a-InGaZnO4 model prepared by cooling at 270 K/ps, O atom (bonded to 2 In and 1 Ga; 3.25 Å from the defect) at an O vacancy holding two H (charge +2; as one H on metal and a hydroxyl; the missing O was bonded to 2 In and 2 Zn; nearest metals Zn at 1.7 Å, Zn at 1.9 Å, In at 2.9 Å, In at 3.4 Å and Ga at 3.5 Å) by HSE06 on r2SCAN geometries (remark: such values missed their lab check; a learned potential made the glass; includes a lasting rearrangement of the glass) => C_Q(¹⁷O) 5.09 MHz